Calculated properties

At the PET-OMat-S (machine-learned potential) level, the (010) surface of SrCaSi (space group Pnma) (9.8 Å film) shows a surface energy of 0.6 J/m².

According to PBE, vanadium substituting for niobium (site 1 of 2) in hafnium niobium carbide Hf2Nb4C5 (space group C2) (on 1 of 12 sublattice sites) has a lattice constant a of 5.564 Å, a lattice constant b of 9.524 Å, a lattice constant c of 5.558 Å, a mean distance from the doped site to its 5 nearest neighbours of 2.168 Å and a change in volume per atom of -0.915 %.